First-principles data

PET-OMat-S (machine-learned potential) run on orthorhombic Al3 Ga1 Sb4 (space group #38) finished: shear modulus (Hill average) = 28.64 GPa, Young's modulus (Hill average) = 71.81 GPa, Poisson's ratio (Hill average) = 0.254, Vickers hardness (empirical estimate) = 4.325 GPa, longitudinal speed of sound in a polycrystal = 4.448 km/s, transverse speed of sound in a polycrystal = 2.556 km/s
PET-OMat-S+D3(BJ) (machine-learned potential) run on rhombohedral Ge3 N8 Zr3 (space group #146) finished: shear modulus (Hill average) = 54.67 GPa, Young's modulus (Hill average) = 124.6 GPa, elastic constant C11 = 118.5 GPa, elastic constant C12 = 11.32 GPa, elastic constant C13 = 15.01 GPa, elastic constant C33 = 219.7 GPa
PBEsol run on B2 rubidium iodide, P = 1 GPa finished: shear modulus (Hill average) = 10.51 GPa, Young's modulus (Hill average) = 26.59 GPa, enthalpy relative to the P63/mmc structure = -41.11 meV/atom [experiment: RbI (Fm-3m) at ambient pressure: shear modulus 5 GPa; RbI (NaCl structure, Fm-3m) at ambient pressure: Young's modulus 13.04 GPa (polycrystal, 298 K, Voigt-Reuss-Hill average of single-crystal constants, from single-crystal elastic constants)]
SevenNet-l3i5 (machine-learned potential) run on orthorhombic Br1 Cu2 I1 (space group #26) finished: shear modulus (Hill average) = 10.78 GPa, Young's modulus (Hill average) = 29.58 GPa
r²SCAN run on tetragonal tantalum arsenide (space group #109) finished: shear modulus (Hill average) = 99.94 GPa, Young's modulus (Hill average) = 254.4 GPa, elastic constant C11 = 308.6 GPa, elastic constant C12 = 157.3 GPa, elastic constant C13 = 126.6 GPa, elastic constant C33 = 257.2 GPa
Tersoff (force field) run on SiGe (space group P3m1) finished: shear modulus (Hill average) = 55.83 GPa, Young's modulus (Hill average) = 137.8 GPa, elastic constant C11 = 165.7 GPa, elastic constant C12 = 53.27 GPa, elastic constant C13 = 40.31 GPa, elastic constant C33 = 176.7 GPa
MACE-MPA-0 (machine-learned potential) run on monoclinic Bi2 Co3 P2 (space group #12) finished: shear modulus (Hill average) = 29.33 GPa, Young's modulus (Hill average) = 75.54 GPa, Poisson's ratio (Hill average) = 0.288, longitudinal speed of sound in a polycrystal = 3.265 km/s, transverse speed of sound in a polycrystal = 1.783 km/s, elastic Debye temperature = 230.8 K
MACE-MPA-0+D3(BJ) (machine-learned potential) run on monoclinic Ge1 O7 Sc2 Si1 (space group #8) finished: shear modulus (Hill average) = 59.00 GPa, Young's modulus (Hill average) = 156.2 GPa, Poisson's ratio (Hill average) = 0.324, longitudinal speed of sound in a polycrystal = 7.757 km/s, transverse speed of sound in a polycrystal = 3.958 km/s, elastic Debye temperature = 574.6 K
PBE run on zinc-blende cadmium telluride finished: shear modulus (Hill average) = 13.49 GPa, Young's modulus (Hill average) = 35.90 GPa, elastic constant C11 = 46.46 GPa, elastic constant C12 = 29.96 GPa, elastic constant C44 = 18.74 GPa [experiment: shear modulus 14.2 GPa, Young's modulus 38 GPa (polycrystal, 298 K), C11 53.8 GPa (293 K), C12 36.81 GPa (zincblende, 298 K), C44 20.4 GPa (cubic)]
MACE-MPA-0 (machine-learned potential) run on 2H-aluminium phosphide finished: shear modulus (Hill average) = 43.04 GPa, Young's modulus (Hill average) = 111.7 GPa, elastic constant C11 = 152.6 GPa, elastic constant C12 = 69.28 GPa, elastic constant C13 = 50.73 GPa, elastic constant C33 = 180.5 GPa
PBE+D3(BJ) run on HfSTe (space group P63mc) finished: shear modulus (Hill average) = 15.26 GPa, Young's modulus (Hill average) = 39.98 GPa, elastic constant C11 = 84.84 GPa, elastic constant C12 = 42.54 GPa, elastic constant C13 = 14.02 GPa, elastic constant C33 = 40.06 GPa
MACE-MPA-0 (machine-learned potential) run on rhombohedral Ga2 In1 Lu1 O6 (space group #146) finished: shear modulus (Hill average) = 67.46 GPa, Young's modulus (Hill average) = 176.6 GPa, elastic constant C11 = 284.1 GPa, elastic constant C12 = 144.3 GPa, elastic constant C13 = 89.35 GPa, elastic constant C33 = 208.8 GPa